Calculated properties

| compound | symmetry | case | functional | remark | result |
|---|---|---|---|---|---|
| B2 TiCo | - | Ag_{Ti} defect, 6.25% Ag substitution | PBEsol+DMFT | - | maximum long-time d-shell magnetic moment in the paramagnetic phase 0.534 μB; instantaneous d-shell moment (maximum over sites) 1.624 μB |
| V4ZnGeC2 | P-6m2, hexagonal | (11-20) face, d_slab = 5.9 Å | PET-OMAD-S (machine-learned potential) | - | surface energy 2.70 J m-2 |
| MgHgI2 | R-3m, rhombohedral | (11-20) face, d_slab = 12.3 Å | sX-LDA | - | IP 4.91 eV |
| In6Ga2As5Sb3 | Cm, monoclinic | Sb_{As} (q = 0) defect (site 5 of 5), pure-element reservoirs, 32-atom supercell | r²SCAN+D4 | doubtful: it includes the strain energy of another functional's geometry | defect formation enthalpy ΔHf 0.44 eV |
| BaSrGeSe4 | P21/m, monoclinic | - | GLLB-SC | - | calculated largest spacing between adjacent energy levels near the Fermi level 2.919 eV; calculated electronic gap between occupied and empty levels 2.919 eV |
| La3GeS2 | Immm, orthorhombic | - | PET-OMat-S (machine-learned potential) | - | E_form -1.76 eV per atom |
| Hf3TiIn | Cmcm, orthorhombic | - | MACE-MPA-0 (machine-learned potential) | - | E_form -0.07 eV per atom |
| Ir2CoAl | P3m1 | - | r²SCAN | doubtful | elastic stiffness coefficient c44 104.2 GPa; Poisson's ratio (Hill) 0.262; longitudinal sound speed in the polycrystalline material 5.450 km s⁻¹; polycrystalline transverse sound velocity 3.094 km s⁻¹; Debye temperature ΘD from the average sound velocity 430.4 K |
| InGaSe2 | P-6m2, hexagonal | In_{Se} (q = 0) defect (site 1 of 4), pure-element reservoirs, 48-atom supercell | r²SCAN+D3(BJ) | - | defect formation enthalpy ΔHf 3.02 eV |
| HfNbAg | - | (100) thin film, ca. 8 Å thick, outermost silver exchanged for gold | GGA-PBEsol | - | work function φ 3.86 eV |
| BaSnNb2O8 | C2/m, monoclinic | (100) face, d_slab = 13.5 Å | HSE | - | calculated Eg 2.85 eV |
| arsenic monosulfide (AsS) | P212121, orthorhombic | Se_{S} defect (site 1 of 2), 1-in-16 replacement | LDA | doubtful: it includes the strain energy of another functional's geometry | substitution energy 0.29 eV |